Crystal  Case  Theory  Remark  out-of-plane polar cation–anion displacement in cation layer 8 [angstrom]
ferroelectric Pca2_1 Hf0.5Zr0.5O2(001) film sandwiched between Ti-terminated TiN(111) electrodes under short-circuit conditions  8 cation planes thick, ordered alloy, rock-salt TiN strained to fit the film, abrupt single-domain model, polarization counted from cubic fluorite, with 1/2 O added and 1/2 H added for each outermost cation at its top interface, polarized toward the top interface, planes counted from the interface that the polarization points away from  r2SCAN+rVV10  not checked against measurements  0.05